DFT results

| crystal | space group | case | theory | remark | result |
|---|---|---|---|---|---|
| a Si dangling bond (backed by two Si and one O) near the interface of HfO2/SiO2 on Si(001) | - | 0.6 Å into the Si from interface 1, the upper (001) face of Si against SiO2, total charge +1, reaction: Si-H → bare Si + H in a nearby bond | HSE06 + transition-state theory with a kT/h prefactor | one path at one site in one model; the products have a lower arrangement; this method missed its lab check | log10 of the ZPE-corrected reverse rate constant in s⁻¹ at 125 °C 6.6; log10 of the ZPE-corrected reverse rate constant in s⁻¹ at 400 °C 9.4 |
| single Cr atom on suspended pristine single-layer 1H-WSe$_2$, 4% biaxial tension applied | - | - | rev-vdW-DF2 on r²SCAN+rVV10 geometries | not checked against measurements; the top is a crossing of two electronic states | ΔE‡ for passage through the sheet, relative to the landing site 0.37 eV; penetration barrier through the sheet from the most stable site 1.21 eV |
| orthorhombic tritantalum pentanitride | - | Sc on the Ta site (ScTa), on the 4c site with 6 N neighbours at a mean 2.08 Å | HSE06 | - | shortest Sc–N bond length, q = +3 2.08 Å; Sc displacement from the ideal lattice site, charge state +3 0.30 Å; shortest Sc–N bond length, q = +2 2.12 Å; Sc displacement from the ideal lattice site, charge state +2 0.15 Å; shortest Sc–N bond length, q = -2 2.12 Å; Sc displacement from the ideal lattice site, charge state -2 0.01 Å |
| Ge(111) with one H on each top Ge atom | - | etch step (*Ge)GeI3 + I(g) → *Ge• + GeI4(g) (I• breaking the last Ge-Ge back bond), 1.25 nm² cell | rev-vdW-DF2//r²SCAN+rVV10 | r2SCAN+rVV10 missed its lab check on barriers; a barrierless path may exist; its electronic state is in doubt; other bonds change too; semilocal DFT tends to lower or remove radicals' barriers | barrier for the reverse step, starting from the adsorbed products 0.81 eV |
| O vacancy near the interface of monoclinic ZrO$_2$(001) on amorphous SiO$_2$ | - | 6.2 Å into the amorphous SiO2 from interface 2, at a site bonded to 2 Si, Fermi level at the VBM of monoclinic ZrO2, against O2 molecules | HSE06 | one site in one model; not checked against measurements | defect formation energy in charge state 0 5.59 eV |
| amorphous 1:3:6 indium-gallium-zinc oxide | - | H atom (neighbours Ga at 1.64 Å (which has 3 O), Zn at 2.11 Å (3 O); nearest O at 2.62 and 2.77 Å) at an O vacancy holding one H (charge +1; as H on metal; the missing O was bonded to 1 Ga and 3 Zn; nearest metals Ga at 1.8 Å, Zn at 2.0 Å, Zn at 2.3 Å, Zn at 2.8 Å and Ga at 3.4 Å) | HSE06 on r²SCAN geometries | such values missed their lab check, which had only other elements; a learned potential made the glass | nuclear quadrupole coupling constant C_Q of ²H 0.069 MHz; η$_Q$ 0.03 |
| regular Si-Si bond with added 2 H near the interface of SiO2 on relaxed Si0.5Ge0.5(001) | - | 0.7 Å into the Si0.5Ge0.5 from interface 2 | HSE06 | one site in one model | total spin magnetic moment (q = 0) 0.00 μB |
| transition state of the gas-phase ligand exchange Mo(N(CH3)2)4 + AlH3 → MoH(N(CH3)2)3 + AlH2(N(CH3)2) | - | singlet path, step 1 of 2 | ωB97X-D3(BJ) | - | Al–N separation for the bond created by the reaction 3.59 Å; Al-N Mayer bond order (bond formed by the reaction) 0.03 |
| amorphous InGaZnO4 of low density (5.24 g/cm³) | - | In atom (neighbours O at 2.05, 2.12, 2.23 and 2.26 Å; nearest metal Ga at 3.11 Å; 2.0 Å from the defect) with the most spin in its sphere at an O vacancy with one H 3.9 Å away (charge 0; as H on metal; the missing O was bonded to 1 In, 2 Ga and 1 Zn; the metals nearest to the vacant site are In at 2.0 Å, Zn at 2.3 Å, Zn at 2.4 Å, In at 2.6 Å and Zn at 3.5 Å) | HSE06 on r²SCAN geometries | a learned potential made the glass; it may ionize in a larger cell; this form is never the stable one in HSE06 | integrated s spin density within the atom's PAW sphere 0.124 electrons; n$_p$↑ − n$_p$↓ within the atomic PAW sphere 0.061 electrons; d contribution to the atomic spin moment inside the PAW sphere 0.003 electrons |
| hexagonal niobium disilicide (NbSi$_2$) | P6$_2$22 | vacancy-mediated migration of Mo, on Nb's site, paired with a vacancy of Nb | optB86b-vdW on r²SCAN geometries | not checked against measurements | E$_b$(solute–vacancy), with E$_b$ > 0 for attraction 0.19 eV |
| zinc monoxide (ZnO) | - | Re on the Zn site (ReZn), charge +2, spin 3/2, about Cs symmetry, nucleus: Re with 5 O at 1.92 to 2.09 Å, part of the defect and with the most spin | DD-PBE0 on HSE06 geometries | - | integrated spin magnetization in the atom's Voronoi volume 2.232 electrons |
| beta-Ga2O3 | C2/m | Ca on Ga's site next to Ti on Ga's site, in its lowest form at each charge | HSEsol | not checked against measurements | (0/+) CTL above the VBM 0.45 eV; linear pressure coefficient of ε(+1/0) − E$_{VBM}$ 11 meV/GPa; pressure coefficient of E$_C$ − ε(+1/0) 33 meV/GPa |
| pristine GaN(10-10) | - | surface Ga atom (bonded to 3 N, and to Cl of the adsorbate; 0.1 Å below the adsorbate-free surface's top heavy atom; Ga-N 1.88 to 1.97 Å, Ga-adsorbate Cl 2.52 Å) beside intact adsorbed Si2Cl6, coverage 1.01 per nm² | PBEsol ΔSCF on r²SCAN+rVV10 geometries | its lab check passed, but had no case like this; partly dissociated, with a bond stretched by over 18%; its calibration, in a metal, may not carry over; at best metastable, as a reacted form is lower | Ga 2p3/2 binding energy (referenced to the vacuum level of the adsorbate-free surface, calibrated to one measured line) 1122.80 eV |
| tetragonal hafnium(IV) silicate (HfSiO$_4$) | I4$_1$/amd | Al-Si pair (AlSi–SiHf), charge -2, spin 1/2, about C1 symmetry, nucleus: O with 1 Si at 1.59 Å and 1 Hf at 2.07 Å, 2.75 Å from the atom with the most spin | DD-PBE0 on HSE06 geometries | - | ¹⁷O A$_{iso}$ -53.5 MHz; axial component of the ¹⁷O hyperfine tensor, (A∥ − A$_{iso}$)/2 -4.46 MHz; ¹⁷O C$_Q$ -2.71 MHz; integrated spin magnetization in the atom's Voronoi volume 0.048 electrons |
| reaction CoCp2* → Co(cyclo[CCHCHCHCH])(Cp)* + H* on Co/Si-terminated CoSi(100) precovered with 10.2 H per nm² | - | 1.56 nm² cell | harmonic transition-state theory on rev-vdW-DF2 | this method missed its lab check on clean surfaces' barriers; includes a transfer of charge that depends on the cell, and is probably overstated; may be too fast, as any rise to the separated fragments isn't counted | log₁₀ of the forward rate constant k$_f$ (s⁻¹) at 200 °C 8.6; log₁₀ of the forward rate constant k$_f$ (s⁻¹) at 300 °C 9.2; log₁₀ of the forward rate constant k$_f$ (s⁻¹) at 400 °C 9.6 |
| bare C54-phase TiSi$_2$(001) | - | surface Ti atom (bonded to 8 Si, and to Cl and P of the adsorbate; 0.1 Å above the adsorbate-free surface's top heavy atom) beside reacted PCl3 (split into P (on Si and Ti) and 3 × Cl (on Ti)), coverage 0.64 per nm² | r²SCAN+rVV10 | the thin slab distorts; the surface is metastable, as it has a lower form; other products may be lower | smallest bonded Ti–Si distance 2.66 Å; longest Ti–Si bond length 3.08 Å; bond length between surface Ti and adsorbate Cl 2.33 Å; bond length between surface Ti and adsorbate P 2.88 Å |